{"compound": "a shorted capacitor of tetragonal (P4mm) PbTiO3 (001) between Ir-ended IrAl(001) electrodes", "system": "17 cation planes thick, ending in PbO, CsCl-type IrAl strained to fit the film, abrupt single-domain model, planes counted from the interface that the polarization points away from", "method": "r²SCAN+rVV10", "remark": "not checked against measurements; the electrode is strained by up to 8.3%", "mean Bader charge per cation in cation plane 7 [e]": 1.43, "mean Bader charge per cation in cation plane 8 [e]": 2.29, "mean Bader charge per cation in cation plane 9 [e]": 1.43, "mean Bader charge per cation in cation plane 10 [e]": 2.29, "mean Bader charge per cation in cation plane 11 [e]": 1.43, "mean Bader charge per cation in cation plane 12 [e]": 2.29}
{"compound": "a shorted capacitor of wurtzite Al0.75Sc0.25N (0001) between Cr(111) electrodes", "system": "8 cation planes thick, ordered alloy with zigzag chains of the rarer cation, bcc Cr strained to fit the film, abrupt single-domain model, planes counted from the interface that the polarization points away from", "method": "r²SCAN+rVV10", "remark": "not checked against measurements; the electrode is strained by up to 7.1%; an electrode reconstructed", "mean Bader charge per cation in cation plane 7 [e]": 2.26, "mean Bader charge per cation in cation plane 8 [e]": 2.07}
{"compound": "zero-bias MIM junction of FE HfO₂(001) (Pca2_1) with Pd(111) on both sides", "system": "8 cation planes thick, fcc Pd strained to fit the film, abrupt single-domain model, polarization counted from cubic fluorite, planes counted from the interface that the polarization points away from", "method": "r²SCAN+rVV10", "remark": "not checked against measurements; the electrode is strained by up to 5.3%; an electrode reconstructed", "mean Bader charge per cation in cation plane 7 [e]": 2.66, "mean Bader charge per cation in cation plane 8 [e]": 2.46}
{"compound": "short-circuited Cu(001)/wurtzite AlN(0001)/Cu(001) capacitor", "system": "8 cation monolayers numbered in the direction of the polarization, single-domain state, abrupt contacts to face-centred cubic Cu strained onto the film", "method": "r²SCAN+rVV10", "remark": "not checked against measurements; the electrode is strained by up to 6.4%", "mean Bader charge per cation in cation plane 7 [e]": 2.41, "mean Bader charge per cation in cation plane 8 [e]": 2.20}
{"compound": "orthorhombic (Pca2_1) Hf₀.₅Zr₀.₅O₂(001) ferroelectric capacitor with Ti-terminated TiN(111) electrodes at zero bias", "system": "8 cation planes thick, ordered alloy, rock-salt TiN strained to fit the film, abrupt single-domain model, polarization counted from cubic fluorite, with 1/6 O added for each outermost cation at its top interface, polarized toward the top interface, planes counted from the interface that the polarization points away from", "method": "r²SCAN+rVV10", "remark": "not checked against measurements", "mean Bader charge per cation in cation plane 7 [e]": 2.54, "mean Bader charge per cation in cation plane 8 [e]": 1.96}
{"compound": "short-circuited IrAl(001)/wz-Al₀.₆₇Sc₀.₃₃N(0001)/IrAl(001) heterostructure with each electrode terminated by its Ir plane", "system": "8 cation planes thick, ordered alloy with zigzag chains of the rarer cation, CsCl-type IrAl strained to fit the film, abrupt single-domain model, planes counted from the interface that the polarization points away from", "method": "r²SCAN+rVV10", "remark": "not checked against measurements; the electrode is strained by up to 5.7%", "mean Bader charge per cation in cation plane 7 [e]": 2.22, "mean Bader charge per cation in cation plane 8 [e]": 2.16}
{"compound": "zero-bias MIM junction of FE Hf₀.₅Zr₀.₅O₂(001) (Pca2_1) with Rh(110) on both sides", "system": "8 cation planes thick, ordered alloy, fcc Rh strained to fit the film, abrupt single-domain model, polarization counted from cubic fluorite, polarized from bottom to top, with one O vacancy in the outermost layer at the top interface, one per 79 Å², neutral cell, planes counted from the interface that the polarization points away from", "method": "r²SCAN+rVV10", "remark": "not checked against measurements", "mean Bader charge per cation in cation plane 7 [e]": 2.66, "mean Bader charge per cation in cation plane 8 [e]": 2.39}
{"compound": "wurtzite-type AlN(0001) layer contacted on both sides by grounded CoAl(110) electrodes", "system": "8 cation layers thick, CsCl-type CoAl strained to match the film, single domain with abrupt interfaces, layers numbered along the polarization direction", "method": "r²SCAN+rVV10", "remark": "not checked against measurements", "mean Bader charge per cation in cation plane 7 [e]": 2.40, "mean Bader charge per cation in cation plane 8 [e]": 2.27}
{"compound": "wurtzite-type AlN(0001) layer contacted on both sides by grounded IrAl(110) electrodes", "system": "8 cation planes thick, CsCl-type IrAl strained to fit the film, abrupt single-domain model, polarized from bottom to top, with one N moved from the film's outermost layer into the electrode at the bottom interface, one per 83 Å², neutral cell, planes counted from the interface that the polarization points away from", "method": "r²SCAN+rVV10", "remark": "not checked against measurements; the electrode is strained by up to 5.8%; an electrode reconstructed", "mean Bader charge per cation in cation plane 7 [e]": 2.40, "mean Bader charge per cation in cation plane 8 [e]": 2.27}
{"compound": "zero-bias MIM junction of FE ZrO₂(001) (Pca2_1) with Al(111) on both sides", "system": "8 cation planes thick, fcc Al strained to fit the film, abrupt single-domain model, polarization counted from cubic fluorite, planes counted from the interface that the polarization points away from", "method": "r²SCAN+rVV10", "remark": "not checked against measurements; the electrode is strained by up to 6.5%", "mean Bader charge per cation in cation plane 7 [e]": 2.68, "mean Bader charge per cation in cation plane 8 [e]": 2.30}
{"compound": "a shorted capacitor of polar (Pca21) HfO2 (001) between Si-ended MoSi2(001) electrodes", "system": "8 cation planes thick, tetragonal MoSi2 strained to fit the film, abrupt single-domain model, polarization counted from cubic fluorite, planes counted from the interface that the polarization points away from", "method": "r²SCAN+rVV10", "remark": "not checked against measurements", "mean Bader charge per cation in cation plane 7 [e]": 2.65, "mean Bader charge per cation in cation plane 8 [e]": 2.40}
{"compound": "tetragonal P4mm BaTiO₃(001) ferroelectric capacitor with Pd(001) electrodes under short-circuit boundary conditions", "system": "16 cation planes thick, ending in TiO2 below and BaO above, fcc Pd strained to fit the film, abrupt single-domain model, polarized toward the top interface, reached by spontaneous reversal from the opposite polarity, planes counted from the interface that the polarization points away from", "method": "r²SCAN+rVV10", "remark": "not checked against measurements", "mean Bader charge per cation in cation plane 7 [e]": 2.28, "mean Bader charge per cation in cation plane 8 [e]": 1.56, "mean Bader charge per cation in cation plane 9 [e]": 2.29, "mean Bader charge per cation in cation plane 10 [e]": 1.56, "mean Bader charge per cation in cation plane 11 [e]": 2.29, "mean Bader charge per cation in cation plane 12 [e]": 1.56}
{"compound": "a shorted capacitor of wurtzite GaN (0001) between Pd(111) electrodes", "system": "8 cation planes thick, fcc Pd strained to fit the film, abrupt single-domain model, planes counted from the interface that the polarization points away from", "method": "r²SCAN+rVV10", "remark": "not checked against measurements", "mean Bader charge per cation in cation plane 7 [e]": 1.61, "mean Bader charge per cation in cation plane 8 [e]": 1.40}
{"compound": "shorted Hf₀.₅Zr₀.₅O₂ FeCAP (Pca21 phase, (001) orientation) with RhAl(110) on both sides", "system": "8 cation planes thick, ordered alloy, CsCl-type RhAl strained to fit the film, abrupt single-domain model, polarization counted from cubic fluorite, polarized from bottom to top, with one O moved from the film's outermost layer into the electrode at the bottom interface, one per 79 Å², neutral cell, planes counted from the interface that the polarization points away from", "method": "r²SCAN+rVV10", "remark": "not checked against measurements; an electrode reconstructed", "mean Bader charge per cation in cation plane 7 [e]": 2.66, "mean Bader charge per cation in cation plane 8 [e]": 2.41}
{"compound": "short-circuited Pt(111)/wurtzite AlN(0001)/Pt(111) capacitor", "system": "10 cation monolayers numbered in the direction of the polarization, single-domain state, abrupt contacts to face-centred cubic Pt strained onto the film", "method": "r²SCAN+rVV10", "remark": "not checked against measurements; an electrode reconstructed", "mean Bader charge per cation in cation plane 7 [e]": 2.40, "mean Bader charge per cation in cation plane 8 [e]": 2.40, "mean Bader charge per cation in cation plane 9 [e]": 2.40, "mean Bader charge per cation in cation plane 10 [e]": 2.35}
{"compound": "a shorted capacitor of tetragonal (P4mm) KNbO3 (001) between TiN(001) electrodes", "system": "17 cation planes thick, ending in KO, rock-salt TiN strained to fit the film, abrupt single-domain model, polarity named as it started, planes counted from the interface that the polarization points away from", "method": "r²SCAN+rVV10", "remark": "not checked against measurements; the electrode is strained by up to 6.0%; the film lost most of its polarization as it relaxed", "mean Bader charge per cation in cation plane 7 [e]": 0.83, "mean Bader charge per cation in cation plane 8 [e]": 2.82, "mean Bader charge per cation in cation plane 9 [e]": 0.83, "mean Bader charge per cation in cation plane 10 [e]": 2.80, "mean Bader charge per cation in cation plane 11 [e]": 0.83, "mean Bader charge per cation in cation plane 12 [e]": 2.81}
{"compound": "tetragonal P4mm PbTiO₃(001) ferroelectric capacitor with Rh(001) electrodes under short-circuit boundary conditions", "system": "17 cation planes thick, ending in TiO2, fcc Rh strained to fit the film, abrupt single-domain model, planes counted from the interface that the polarization points away from", "method": "r²SCAN+rVV10", "remark": "not checked against measurements", "mean Bader charge per cation in cation plane 7 [e]": 2.30, "mean Bader charge per cation in cation plane 8 [e]": 1.43, "mean Bader charge per cation in cation plane 9 [e]": 2.30, "mean Bader charge per cation in cation plane 10 [e]": 1.43, "mean Bader charge per cation in cation plane 11 [e]": 2.30, "mean Bader charge per cation in cation plane 12 [e]": 1.43}
{"compound": "a shorted capacitor of tetragonal (P4mm) KNbO3 (001) between NiO2-ended LaNiO3(001) electrodes", "system": "17 cation planes thick, ending in KO, cubic perovskite LaNiO3 strained to fit the film, abrupt single-domain model, planes counted from the interface that the polarization points away from", "method": "r²SCAN+rVV10", "remark": "not checked against measurements", "mean Bader charge per cation in cation plane 7 [e]": 0.83, "mean Bader charge per cation in cation plane 8 [e]": 2.86, "mean Bader charge per cation in cation plane 9 [e]": 0.83, "mean Bader charge per cation in cation plane 10 [e]": 2.86, "mean Bader charge per cation in cation plane 11 [e]": 0.83, "mean Bader charge per cation in cation plane 12 [e]": 2.86}
{"compound": "zero-bias MIM junction of FE Hf₀.₅Zr₀.₅O₂(001) (Pca2_1) with Mo(110) on both sides", "system": "8 cation planes thick, ordered alloy, bcc Mo strained to fit the film, abrupt single-domain model, polarization counted from cubic fluorite, polarized from bottom to top, with one O vacancy between cation planes 6 and 7 from the bottom, on a site that is fourfold in the bulk, one per 79 Å², neutral cell, planes counted from the interface that the polarization points away from", "method": "r²SCAN+rVV10", "remark": "not checked against measurements", "mean Bader charge per cation in cation plane 7 [e]": 2.54, "mean Bader charge per cation in cation plane 8 [e]": 2.28}
{"compound": "a shorted capacitor of wurtzite Al0.75Sc0.25N (0001) between N-ended TaN(111) electrodes", "system": "8 cation planes thick, ordered alloy with zigzag chains of the rarer cation, rock-salt TaN strained to fit the film, abrupt single-domain model, planes counted from the interface that the polarization points away from", "method": "r²SCAN+rVV10", "remark": "not checked against measurements; an electrode reconstructed", "mean Bader charge per cation in cation plane 7 [e]": 2.26, "mean Bader charge per cation in cation plane 8 [e]": 2.27}
{"compound": "tetragonal P4mm BaTiO₃(001) ferroelectric capacitor with Pt(001) electrodes under short-circuit boundary conditions", "system": "21 cation planes thick, ending in BaO, fcc Pt strained to fit the film, abrupt single-domain model, planes counted from the interface that the polarization points away from", "method": "r²SCAN+rVV10", "remark": "not checked against measurements", "mean Bader charge per cation in cation plane 7 [e]": 1.56, "mean Bader charge per cation in cation plane 8 [e]": 2.28, "mean Bader charge per cation in cation plane 9 [e]": 1.56, "mean Bader charge per cation in cation plane 10 [e]": 2.28, "mean Bader charge per cation in cation plane 11 [e]": 1.56, "mean Bader charge per cation in cation plane 12 [e]": 2.28}
{"compound": "zero-bias MIM junction of FE Hf₀.₅Zr₀.₅O₂(001) (Pca2_1) with Ir(110) on both sides", "system": "8 cation planes thick, ordered alloy, fcc Ir strained to fit the film, abrupt single-domain model, polarization counted from cubic fluorite, polarized from bottom to top, with one O vacancy in the outermost layer at the bottom interface, one per 79 Å², neutral cell, planes counted from the interface that the polarization points away from", "method": "r²SCAN+rVV10", "remark": "not checked against measurements", "mean Bader charge per cation in cation plane 7 [e]": 2.67, "mean Bader charge per cation in cation plane 8 [e]": 2.44}
{"compound": "short-circuited NiAl/BaTiO₃/NiAl (001) heterostructure with Ni-terminated NiAl and with BaTiO₃ in the tetragonal P4mm phase", "system": "16 cation planes thick, ending in TiO2 below and BaO above, CsCl-type NiAl strained to fit the film, abrupt single-domain model, polarized toward the top interface, planes counted from the interface that the polarization points away from", "method": "r²SCAN+rVV10", "remark": "not checked against measurements", "mean Bader charge per cation in cation plane 7 [e]": 2.29, "mean Bader charge per cation in cation plane 8 [e]": 1.56, "mean Bader charge per cation in cation plane 9 [e]": 2.29, "mean Bader charge per cation in cation plane 10 [e]": 1.56, "mean Bader charge per cation in cation plane 11 [e]": 2.29, "mean Bader charge per cation in cation plane 12 [e]": 1.56}
{"compound": "zero-bias MIM junction of FE Hf₀.₅Zr₀.₅O₂(001) (Pca2_1) with W(110) on both sides", "system": "8 cation planes thick, ordered alloy, bcc W strained to fit the film, abrupt single-domain model, polarization counted from cubic fluorite, with 1/2 H added for each outermost cation at its top interface, polarized toward the top interface, planes counted from the interface that the polarization points away from", "method": "r²SCAN+rVV10", "remark": "not checked against measurements", "mean Bader charge per cation in cation plane 7 [e]": 2.66, "mean Bader charge per cation in cation plane 8 [e]": 2.35}
{"compound": "shorted BaTiO₃ FeCAP (P4mm phase, (001) orientation) with RuO₂-terminated SrRuO₃(001) on both sides", "system": "9 cation planes thick, ending in BaO, cubic perovskite SrRuO3 strained to fit the film, abrupt single-domain model, polarity named as it started, planes counted from the interface that the polarization points away from", "method": "r²SCAN+rVV10", "remark": "not checked against measurements; the film lost most of its polarization as it relaxed", "mean Bader charge per cation in cation plane 7 [e]": 1.56, "mean Bader charge per cation in cation plane 8 [e]": 2.30, "mean Bader charge per cation in cation plane 9 [e]": 1.57}
{"compound": "short-circuited ZrN(111)/wz-Al₀.₇₅Sc₀.₂₅N(0001)/ZrN(111) heterostructure with each electrode terminated by its N plane", "system": "8 cation planes thick, ordered alloy with zigzag chains of the rarer cation, rock-salt ZrN strained to fit the film, single domain, planes counted from the interface that the polarization points away from", "method": "r²SCAN+rVV10", "remark": "not checked against measurements; an electrode reconstructed; an interface reacted", "mean Bader charge per cation in cation plane 7 [e]": 2.26, "mean Bader charge per cation in cation plane 8 [e]": 2.27}
{"compound": "a shorted capacitor of wurtzite GaN (0001) between O-ended IrO2(101) electrodes", "system": "8 cation planes thick, rutile IrO2 strained to fit the film, single domain, planes counted from the interface that the polarization points away from", "method": "r²SCAN+rVV10", "remark": "not checked against measurements; the electrode is strained by up to 5.6%; an interface reacted", "mean Bader charge per cation in cation plane 7 [e]": 1.61, "mean Bader charge per cation in cation plane 8 [e]": 1.57}
{"compound": "a shorted capacitor of wurtzite AlN (0001) between W(110) electrodes", "system": "8 cation planes thick, bcc W strained to fit the film, abrupt single-domain model, planes counted from the interface that the polarization points away from", "method": "r²SCAN+rVV10", "remark": "not checked against measurements", "mean Bader charge per cation in cation plane 7 [e]": 2.39, "mean Bader charge per cation in cation plane 8 [e]": 2.20}
{"compound": "short-circuited Pt(111)/wurtzite Al₀.₆₇Sc₀.₃₃N(0001)/Pt(111) capacitor", "system": "8 cation planes thick, ordered alloy with zigzag chains of the rarer cation, at -2% biaxial strain, fcc Pt strained to fit the film, abrupt single-domain model, planes counted from the interface that the polarization points away from", "method": "r²SCAN+rVV10", "remark": "not checked against measurements", "mean Bader charge per cation in cation plane 7 [e]": 2.22, "mean Bader charge per cation in cation plane 8 [e]": 2.18}
{"compound": "Pca2_1 Hf₀.₅Zr₀.₅O₂(001) ferroelectric capacitor with Si-terminated WSi₂(001) electrodes under short-circuit boundary conditions", "system": "8 cation planes thick, ordered alloy, tetragonal WSi2 strained to fit the film, abrupt single-domain model, polarization counted from cubic fluorite, polarized from bottom to top, with one O moved from the film's outermost layer into the electrode at the bottom interface, one per 53 Å², neutral cell, planes counted from the interface that the polarization points away from", "method": "r²SCAN+rVV10", "remark": "not checked against measurements", "mean Bader charge per cation in cation plane 7 [e]": 2.66, "mean Bader charge per cation in cation plane 8 [e]": 2.40}
{"compound": "orthorhombic (Pca2_1) Hf₀.₅Zr₀.₅O₂(001) ferroelectric capacitor with C-terminated TaC(111) electrodes at zero bias", "system": "8 cation planes thick, ordered alloy, rock-salt TaC strained to fit the film, single domain, polarization counted from cubic fluorite, planes counted from the interface that the polarization points away from", "method": "r²SCAN+rVV10", "remark": "not checked against measurements; an electrode reconstructed; an interface reacted", "mean Bader charge per cation in cation plane 7 [e]": 2.66, "mean Bader charge per cation in cation plane 8 [e]": 2.47}
{"compound": "short-circuited TiN(111)/wz-Al₀.₆₇Sc₀.₃₃N(0001)/TiN(111) heterostructure with each electrode terminated by its Ti plane", "system": "8 cation layers thick, ordered alloy with zigzag minority-cation chains, rocksalt TiN strained to match the film, abrupt interfaces, single domain, layers numbered from the interface the polarization points away from", "method": "r²SCAN+rVV10", "remark": "not checked against measurements; the electrode is strained by up to 5.6%", "mean Bader charge per cation in cation plane 7 [e]": 2.22, "mean Bader charge per cation in cation plane 8 [e]": 1.74}